Mo(PF3)6 adsorbed on Mo(110) already carrying 1.7 PF3 adsorbates per square nanometre, 1.75 nm² cell
functional: optB88-vdW//rev-vdW-DF2
remark: the same calculation in rev-vdW-DF2 missed its lab check on clean surfaces
adsorption energy E_ads (negative = bound): -0.93 eV
shift in adsorption energy vs. the clean surface (positive if weaker): -0.28 eV

substitutional N on an O site near the amorphous Al2O3/amorphous InGa3Zn2O8 interface, 1.2 Å into the amorphous Al2O3 from interface 1, at a site bonded to 2 Al + 1 Ga
functional: HSE
remark: one site in one model
total spin magnetic moment (q = +5): 0.00 Bohr magnetons
d(N–O), shortest bond of the N atom, q = +5: 1.197 angstrom
IAO charge of the N atom, charge state +5: 0.36 e

substitutional P on the Si site with added H near the SiO2/4H-SiC{0001} interface, 5.8 Å into the 4H-SiC from interface 1, the Si face, (0001), of 4H-SiC against SiO2
functional: HISS
remark: one site in one model; the passivant doesn't stay bonded at the defect; the same calculation in HSE06 missed its lab check
E(+2/0) − E_V in terms of the 4H-SiC valence band edge: 1.72 eV

Cu(110) (clean surface), C atom (in C3H9Si; bonded to 3 H and Si; one of 3 alike) of the adsorbed product of the step SiMe3(NMe2) → SiMe3* + NMe2*, coverage 0.93 per nm²
functional: r²SCAN ΔSCF on r²SCAN+rVV10 geometries
remark: its lab check passed, but had no case like this; the product may have lower forms
BE(C 1s) relative to the Fermi edge with single-line experimental calibration: 283.75 eV

IrSi (Pnma, no. 62), helium trapped by the iridium vacancy, He next to 6 Si and 4 Ir, including the vacancy's formation, He taken from He gas, removed Ir referred to the pure element
functional: PBEsol on rescaled r²SCAN geometries
remark: not checked against measurements
energy of solution ΔE_sol (ZPE not included): 3.22 eV
zero-point-corrected dissolution energy (zero-point term from r²SCAN): 3.32 eV

the first transition state in the aqueous cleavage of the Si-C bond of SiF3-CH2CH2SiH3 (a cluster model of SiC or SiCO) by HF, 3 further explicit waters, etchant at 1 mol/L, associative path; at this point: Si-F forms and 2 H transfers
functional: B3LYP-D4/C-PCM
Si(central)–C(leaving) bond length: 1.847 angstrom
modulus of the imaginary frequency ω_i: 178 cm-1
internuclear distance of the nascent Si–F bond: 2.296 angstrom
angle θ between the incipient bond and the bond to the leaving group (LG): 83 deg

a 6-atom Mg cluster on monolayer 1T-HfS2, lowest form found, unreacted with the surface
functional: HSE06+D3(BJ)//r²SCAN+rVV10
remark: the same calculation in r2SCAN+rVV10 missed its lab check
per-atom atomization energy of the supported cluster, to free atoms and the bare surface: 1.40 eV
fragmentation energy into adsorbed clusters of 4 and 2 atoms: 0.66 eV

bare Ge(100) slab with p(2×2) dimer buckling, N atom (in C6H18HfN3; bonded to 2 C and Hf, and to Ge of the surface) of the adsorbed product of the step Hf(NMe2)3* → Hf(NMe2)2* + NMe2* (earlier: Hf(NMe2)4 dissociates at its bond to NMe2), coverage 0.78 per nm²
functional: HSE06 ΔSCF on r²SCAN+rVV10 geometries
remark: its lab check passed, but had no case like this; the product may have lower forms
E_B(N 1s) (adsorbate-free surface E_vac = 0, calibrated to one experimental line): 404.31 eV

the gas-phase abstraction TaH3Cp2 + F → TaH2Cp2 + HF
functional: PW6B95-D3(BJ)//ωB97X-D3(BJ)
remark: the same calculation in ωB97M-V missed its lab check on transition metals' reaction enthalpies; strong spin-orbit coupling is left out
ΔH_r(T = 298 K): -295.3 kJ mol⁻¹

Rh(111) (clean surface), surface Rh atom (bonded to 9 Rh, and to 2 C of the adsorbate; 0.2 Å above the adsorbate-free surface's top heavy atom) beside the adsorbed product of the step Cu(acac)2 → Cu(acac)* + acac*, coverage 1.01 per nm²
functional: PBEsol ΔSCF on r²SCAN+rVV10 geometries
remark: its lab check passed, but had no case like this; the product may have lower forms
BE(Rh 3d5/2) relative to the Fermi edge with single-line experimental calibration: 307.05 eV
Rh 3d5/2 binding energy shift relative to the substrate peak: -0.16 eV

reaction Ni(CH2CHCH2)(Cp)* → Ni(cyclo[CCHCHCHCH])(CH2CHCH2)* + H* on Ni-terminated δ-Ni2Si(100) (axes b < a < c)
functional: rev-vdW-DF2
remark: this method missed its lab check; an adsorbate's ring lies on the surface, and has nearly left its metal; close to its periodic image, so may depend on the cell's size; the barrier may be too low, as DFT didn't follow the whole path
energy barrier for the surface reaction from the adsorbed initial state: 1.43 eV

GaP, platinum replacing gallium
functional: DD-RSH-CAM
remark: spin-orbit coupling matters here, and is left out; less sure for a partly filled d or f shell
(+1/0) CTL above the VBM: 0.57 eV
(+1/0) CTL below the CBM: 1.74 eV
(0/-1) CTL above the VBM: 0.88 eV
(0/-1) CTL below the CBM: 1.43 eV
(-1/-2) CTL above the VBM: 1.65 eV
(-1/-2) CTL below the CBM: 0.66 eV

glassy MgSiO3, reaction Mg-O + H2 → Mg-H + H-O of one molecule with one Mg-O bond, at one 2.02 Å bond picked for a low product, with the attacked Mg bonded to 5 O, and the leaving O to 1 Si and 2 Mg at angles of 91° and 137° to the bond, with the molecule beside it, before it reacts
functional: r²SCAN+rVV10
remark: a learned potential made the glass; other bonds change too
Bader effective charge of the Mg being attacked: 1.72 e
partial charge (Bader) on the leaving O: -1.63 e
net atomic charge of the molecule's attacking H from Bader analysis: -0.01 e
Bader charge of the transferred hydrogen: -0.01 e

unterminated 4H-SiC(11-20) surface, surface C atom (bonded to H and 3 Si; level with the adsorbate-free surface's top heavy atom) beside reacted H2S (split into SH (on Si) and H (on C)), coverage 0.93 per nm²
functional: r²SCAN on r²SCAN+rVV10 geometries
remark: other products may be lower
atoms-in-molecules (AIM) charge on C in the ground state: -2.10 e
atoms-in-molecules (AIM) charge on C with the core vacancy present and its charge counted: -2.05 e

clean (100) surface of TiN, surface N atom (bonded to 5 Ti, and to Si of the adsorbate; 0.1 Å above the adsorbate-free surface's top heavy atom) beside the adsorbed product of the step SiH3(NSi2H6) → SiH3* + NSi2H6*, coverage 0.86 per nm²
functional: r²SCAN on r²SCAN+rVV10 geometries
remark: the program warned about the relaxation's electronic state; the product may have lower forms
atoms-in-molecules (AIM) charge on N in the ground state: -2.08 e
atoms-in-molecules (AIM) charge on N with the core vacancy present and its charge counted: -1.66 e

monoclinic ZrO2, aluminum replacing zirconium next to a vacant oxygen site, charge +2, spin 1/2, on the O site with 3 Zr at a mean 2.09 Å, about C1 symmetry, nucleus: Zr with 7 O at 2.04 to 2.30 Å, 4.35 Å from the atom with the most spin
functional: r²SCAN on HSE06 geometries
⁹¹Zr quadrupole coupling constant C_Q: -25.2 MHz
Voronoi spin population of the atom: 0.004 electrons